HSE06 run on Al₃B₂As₅ (#44), +1.5% biaxial strain parallel to (100) finished: calculated bandgap = 1.3 eV